First-principles data

- SiH₂Cl₂ adsorbed on a bare TiN(100) slab, coverage 0.86 per nm², reacted: split into SiH2Cl (on Ti) and Cl (on Ti), 1 Si-Cl bond opened: vdW-DF2 (remark: the same calculation in r2SCAN+rVV10 missed its lab check; other products may be lower) ΔE_ads, reactive, from the gas phase (exothermic < 0) -1.71 eV
- loss of F⁻ from InF(NH₂) on gas-phase electron attachment to leave neutral In(NH₂): PBE0-D3(BJ)//ωB97X-D3(BJ) (remark: not checked against measurements) thermochemical reaction threshold ΔE(0 K) -0.11 eV
- dissociation step *Al(CH₃)₃Cl → *Al(CH₃)₂Cl + *CH₃ on the (111) facet of Rh: RPBE//rev-vdW-DF2 (remark: this method puts whole depositions too far uphill; a pose with a barely broken bond is lower) reaction energy for separately adsorbed reactants and products -0.74 eV
- periclase (MgO), P_Mg center, defect charge +1, concentration 1e20 cm⁻³, carrier-phonon scattering not included: HSE06 (partly with r2SCAN force constants) + T-matrix and Boltzmann transport (remark: the same calculation in r2SCAN missed its lab check on dopants that give free carriers; the defect's scattering is probably a little low) lattice contribution to thermal conductivity at room temperature including boundary scattering with Lb = 20 nm 15.6 W/(m K), lattice contribution to thermal conductivity at room temperature including boundary scattering with Lb = 100 nm 23.6 W/(m K), lattice contribution to thermal conductivity at room temperature including boundary scattering with Lb = 1000 nm 31.9 W/(m K)
- amorphous Al₂O₃ with 7.2 OH/nm², reaction OH* + tBuCOOH → O2CtBu* + H2O (tBuCOOH = pivalic acid), surface cell area 1.11 nm²: ωB97M-V//r2SCAN+rVV10 (remark: r2SCAN+rVV10 missed its lab check on barriers; includes a surface proton's move; one patch of a glass that a learned potential made; the slab has a lower form) activation barrier from the adsorbed state 0.26 eV
- amorphous ternary oxide containing indium and zinc in a mole ratio of 1 to 5, Zn atom (neighbours O at 1.90, 1.90 and 1.92 Å; nearest metal Zn at 2.91 Å; 2.17 Å from the defect) at an O vacancy (charge +2; the missing O was bonded to 2 In and 2 Zn; nearest metals In at 1.8 Å, Zn at 2.2 Å, Zn at 2.5 Å, In at 2.9 Å and Zn at 3.2 Å): HSE06 ΔSCF on r2SCAN geometries (remark: not checked against measurements; a learned potential made the glass; without the cell's charged background, about 0.2 eV higher per unit of positive charge) ΔEB(Zn 2p) with respect to the pristine-film Zn average 0.83 eV
- monoclinic HfZrO₄ (Pc, no. 7), V_O–Al_Hf complex, polar orthorhombic phase, Hf and Zr in alternate (001) planes, charge 0, spin 1/2, on the O site with 2 Hf and 2 Zr at a mean 2.19 Å, about C1 symmetry, nucleus: Zr with 6 O at 2.03 to 2.26 Å, 3.52 Å from the atom with the most spin: HSE06 hybrid DFT (remark: hardly checked against measurements for such a metal; much of the isotropic part may be the PAW potential's error; the isotropic part is numerically unsure by about 3 MHz; the orbital term is left out, and may be large; the isotropic part lacks core polarization) a_iso(⁹¹Zr) -60.1 MHz
- gaseous TaCl4(OMe), name: tetrachloro(methoxo)tantalum: ωB97X-D3(BJ) net atomic charge of tantalum in the Hirshfeld scheme 0.66 e, minimum Hirshfeld atomic charge q(Cl) -0.20 e, most positive chlorine Hirshfeld atomic charge -0.12 e, charge on the MeO ligand from Hirshfeld population analysis -0.06 e
- Cu (Fm-3m), randomly placed Si atoms on Cu sites, 2.9 per 100 lattice sites, atoms at rest, averaged over directions: LDA + Kubo-Greenwood on PBEsol geometries (remark: not checked against measurements) ρ_res 7.5 micro-ohm cm, ρ_res/c (c = defect concentration) 2.6 μΩ cm per % of sites
- cubic RhAl (Pm3̄m, no. 221), migration of the F interstitial, HF and H₂ partial pressures of 1 bar each, dilute-solution approximation, compound formation neglected: r2SCAN+rVV10 + harmonic transition-state theory on rescaled r2SCAN geometries and vibrations (remark: not checked against measurements) log10 permeability in atoms/(m·s) at 100 °C -39.2, log10 permeability in atoms/(m·s) at 400 °C -13.8, log10 permeability in atoms/(m·s) at 800 °C -1.9
- amorphous ternary oxide containing indium and gallium in a mole ratio of 1 to 1, O atom (bonded to 3 In; 3.91 Å from the defect) at an O vacancy holding two H (charge 0; as two H on metals; the missing O was bonded to 2 In and 1 Ga; nearest metals Ga at 1.9 Å, In at 2.1 Å, In at 2.2 Å, Ga at 3.6 Å and In at 3.7 Å): r2SCAN meta-GGA (remark: not checked against measurements; a learned potential made the glass; with the core hole its sign may differ) initial-state contribution to the O 1s binding energy shift from the average over O atoms in the defect-free film -0.50 eV, initial-state chemical shift of the O 1s XPS binding energy from the same atom's defect-free value -0.02 eV
- CH₃C(CH)CHC(C)CH₂* + O* → CH₃C(C)CHC(C)CH₂* + OH* on Ru(101̄5): harmonic transition-state theory on r2SCAN+rVV10//rev-vdW-DF2 (remark: the same calculation in rev-vdW-DF2 missed its lab check on barriers; a much lower path may exist) common logarithm of the rate constant of the forward reaction in s⁻¹ per site, at 200 °C and unit coverages -6.9, common logarithm of the rate constant of the forward reaction in s⁻¹ per site, at 300 °C and unit coverages -3.4, common logarithm of the rate constant of the forward reaction in s⁻¹ per site, at 400 °C and unit coverages -1.0, log10 of the reverse rate coefficient in s⁻¹ per surface site at 300 °C, for unit coverages of the reacting species -9.8
- Mn_W–H_ad defect pair in a free-standing trigonal-prismatic (2H) WS₂ monolayer: HSE06 hybrid DFT (remark: such sites, shapes and spins missed their lab check) q_Bader(Mn), charge state 0 1.12 e, shortest H–S bond length, charge state 0 1.35 Å, vertical height of H above the outermost atomic layer of the monolayer, charge state 0 1.11 Å, q_Bader(H), charge state 0 0.03 e, overall spin moment when the charge is -1 3 μ_B, shortest Mn–S bond length, charge state -1 2.28 Å
- Ru2Si (Pnma), 0.2 at.% excess Si: RPBE + transition-state theory with r2SCAN vibrations (remark: the same calculation in r2SCAN missed its lab check on diffusion in compounds; a lower path may exist) Arrhenius activation energy of the a-axis net-transport diffusion coefficient (not the tracer one) of Ru at 300 °C 2.18 eV, log10 of the mass-transport (non-tracer) diffusion coefficient of Ru along the a axis in cm²/s at 100 °C -34.1, log10 of the mass-transport (non-tracer) diffusion coefficient of Ru along the a axis in cm²/s at 300 °C -23.8, log10 of the mass-transport (non-tracer) diffusion coefficient of Ru along the a axis in cm²/s at 400 °C -20.9
- binding of the C₂H₄NO₂⁻ anion to [Cd(H₂O)₇]²⁺ yielding [Cd(C₂H₄NO₂)(H₂O)₄]⁺ + 3 H₂O in water, ligand, in any protonation state: glycinate: ωB97M-V/SMD//B3LYP-D4 with 12 explicit outer waters plus a DLPNO-CCSD(T) correction found without them (remark: the same calculation in ωB97M-V/SMD missed its lab check; the method's mean absolute error on like measurements is 2.3 log units) decadic logarithm of the complexation constant at 25 °C 8.1
- amorphous ternary oxide containing indium and zinc in a mole ratio of 1 to 1, Zn atom (bonded to 4 O; 3.77 Å from the defect) at interstitial H (charge -1; as H on metal; nearest metals Zn at 1.6 Å, In at 1.9 Å, Zn at 2.4 Å, Zn at 2.7 Å and In at 2.8 Å): HSE06 on r2SCAN geometries (remark: such values missed their lab check; a learned potential made the glass; usually not the lowest form at this charge) nuclear quadrupole coupling constant C_Q of ⁶⁷Zn 26.8 MHz
- amorphous In-Ga-Zn oxide (In:Ga:Zn = 2:1:1), O atom (bonded to 2 In and 1 Zn at 1.90 to 2.13 Å), defect-free, quenched sample 3: LAK on r2SCAN geometries (remark: such values missed their lab check; a learned potential made the glass) ¹⁷O C_Q 5.07 MHz
- a-In₂O₃, In atom (bonded to 6 O at 2.11 to 2.25 Å) (the lower in coupling of 2 such), quenched structure 4, no defects: LAK on r2SCAN geometries (remark: such values missed their lab check, which had only other elements; a learned potential made the glass) quadrupole coupling constant C_Q of ¹¹⁵In 117 MHz
- Cl:Si(001)-2×1, reaction BH3(g) + Cl* → BH2* + HCl(g) (exchange with a surface group; the two bonds swap partners) at a surface Si atom, cell area 2.36 nm²: r2SCAN+rVV10 equilibrium length of the product's newly created B-Si bond 2.00 Å
- bare W(110), tricarbonyl(trimethylenemethane)ruthenium adsorbed on a full inhibitor layer of acetylacetone (enol) (bound by Hacac → C5H7O2* + ½ H2; 2.7 per nm²), less one molecule per cell,, 1.48 nm² cell, gas at 10 Pa: transition-state theory on r2SCAN+rVV10 (remark: not checked against measurements; with estimated vibrations) lg θeq for molecular adsorption at 250 °C, with no reactions considered 0.0
- cubic Ge (Fd3̄m, no. 227), recoiling Ge atom, primary knock-on atom with 4 bonds to Ge, given 17.2 eV of kinetic energy along [-1 -0.52 -0.09], 43° from head-on with a bonded neighbor, aimed 1.2 Å wide of the Ge atom 3.8 Å ahead, one 144-atom simulation at 0 K: r2SCAN molecular dynamics distance of the primary knock-on atom (PKA) from its initial position at 6.33 fs 0.42 Å, distance of the primary knock-on atom (PKA) from its initial position at 8.05 fs 0.54 Å, distance of the primary knock-on atom (PKA) from its initial position at 11.58 fs 0.76 Å, distance of the primary knock-on atom (PKA) from its initial position at 19.24 fs 1.20 Å, distance of the primary knock-on atom (PKA) from its initial position at 27.63 fs 1.63 Å, distance of the primary knock-on atom (PKA) from its initial position at 41.17 fs 2.28 Å
- β-Si₃N₄(0001) with 6.0 OH/nm² and 6.0 NH/nm², bis(cyclopentadienyl)dihydridomolybdenum adsorbed, 1.50 nm² surface unit cell, gas-phase pressure of 10 Pa: transition-state theory on r2SCAN+rVV10 (remark: not checked against measurements; the slab has a lower form) lg θeq for molecular adsorption at 250 °C, with no reactions considered -6.0
- Si-Sn bond oxidation in an aqueous medium with H₂O₂ as the oxidizing agent (SiGeSn represented by a SiH₂(OH)-SnH₃ cluster), with 3 extra water molecules treated explicitly, 1 mol L⁻¹ etchant, oxidation via a multistep mechanism: PBE0-D3(BJ)/SMD//B3LYP-D4 (remark: this method missed its lab check; a lower path may exist) Gibbs free energy barrier at 25 °C (largest rise from the reactants or any preceding minimum) 73.6 kJ mol⁻¹, log10 k (Eyring, per bond, k in s⁻¹, 25 °C, 1 M etchant) -0.1
- a-InGaZnO₄ cooled at a rate of 3 × 10¹² K/s, O atom (bonded to 2 In and 1 Ga at 1.85 to 2.16 Å), quenched structure 2, no defects: HSE06 on r2SCAN geometries (remark: such values missed their lab check; a learned potential made the glass) ¹⁷O C_Q -3.96 MHz
- H transfer from adsorbed SiH₂N(CH₃)₂ to the Ni/Si-terminated NiSi(010) surface (unit cell with b < a < c) to give SiHN(CH₃)₂* and H*: harmonic transition-state theory on RPBE//rev-vdW-DF2 base-10 logarithm of the forward reaction rate constant in s⁻¹ at 200 °C 11.8, base-10 logarithm of the forward reaction rate constant in s⁻¹ at 300 °C 12.1, base-10 logarithm of the forward reaction rate constant in s⁻¹ at 400 °C 12.3, log10 of the reverse rate coefficient in s⁻¹ per surface site at 300 °C, for unit coverages of the reacting species 8.0
- third transition state in the aqueous cleavage of the Si-O bond of Si(OH)3-OSi(OH)3 (a cluster model of SiO2) by HF with HCl, 3 further explicit waters, etchant at 1 mol/L, its parts already together, associative path; at this point: Si-O breaks: B3LYP-D4/C-PCM Si–O distance to the leaving group 2.271 Å, imaginary frequency (absolute value) 130 cm⁻¹
- HfO₂(001) (monoclinic, clean surface), ordered monolayer of the amine C6H7N (R-NH2 → RNH2*, R = phenyl), molecular coverage 2.53 nm⁻², 2 per periodic cell: rev-vdW-DF2 (remark: includes a rearrangement of the surface) mean molecule–substrate bond count 1.5 per molecule, average length of the bonds between the molecule's nitrogen and surface hafnium 2.34 Å, bond distance between the adsorbate C and the surface Hf 2.97 Å
- bare WC(0001), ending in W, reaction [C6H5N]H* + Ru(EtCp)2 → [C6H5N]Ru(EtCp)* + EtCpH (Ru(EtCp)2 = bis(ethylcyclopentadienyl)ruthenium) at a full inhibitor layer of aniline (bound by aniline → C6H6N* + ½ H2; 3.4 per nm²), surface cell area 0.88 nm²: rev-vdW-DF2//r2SCAN+rVV10 (remark: not checked against measurements; crowded by its periodic images) activation barrier from the adsorbed state 2.07 eV
- bare Ir(111), Mo atom (bonded to O and 4 Cl, and to 2 Ir of the surface) of intact adsorbed MoOCl4, coverage 0.98 per nm²: PBEsol ΔSCF on r2SCAN+rVV10 geometries (remark: not checked against measurements; partly dissociated, with a bond stretched by over 18%; at best metastable, as a reacted form is lower; less sure for a transition metal in a compound) Mo 3d5/2 binding energy shift vs. gaseous MoOCl₄ (reference Mo bonded to O and 4 Cl) after adding the work function of the surface without the adsorbate -4.68 eV
- hydroxylated m-ZrO₂(001) with 7.5 bridging OH groups per nm², reaction O-H* + Zr(NEtMe)4 → O-Zr(NEtMe)3* + HNEtMe (first ligand exchange), 1.07 nm² supercell: HSE06-D3(BJ)//r2SCAN+rVV10 (remark: r2SCAN+rVV10 missed its lab check on barriers; crowded by its periodic images) activation energy from the adsorbed state 0.06 eV, apparent activation energy (TS relative to the separated reactants) -2.47 eV, Eb,rev referenced to the adsorbed products 0.29 eV
- a-InGaZnO (In:Ga:Zn = 5:1:3), O atom (neighbours Ga at 1.89 Å (which has 5 O), In at 2.11 Å (4 O), In at 2.42 Å (6 O), In at 2.61 Å (6 O); 2.82 Å from the defect) at an O vacancy holding one H (charge -1; as H on metal; the missing O was bonded to 2 In, 1 Ga and 1 Zn; nearest metals In at 1.8 Å, In at 1.9 Å, In at 2.7 Å, In at 3.3 Å and Ga at 3.6 Å): HSE06 on r2SCAN geometries (remark: such values missed their lab check; a learned potential made the glass; it may ionize in a larger cell; metals trap two of the electrons, and in HSE06 such forms are almost never as stable as charge +1) ¹⁷O C_Q -2.64 MHz, η (EFG) 0.67
- Ta₂O₅ (amorphous), reaction Ta-O + NH3 → Ta-NH2 + H-O of one molecule with one Ta-O bond, at one 1.92 Å bond picked for a low product, with the attacked Ta bonded to 5 O, and the leaving O to 2 Ta at an angle of 153° to the bond, at the transition state: r2SCAN+rVV10 (remark: a learned potential made the glass; the attacked bond doesn't fully break) q_Bader(attacked Ta) 2.97 e, Bader effective charge of the departing O atom -1.25 e, partial charge (Bader) on the molecule's N -1.40 e, net atomic charge of the transferred H from Bader analysis 0.60 e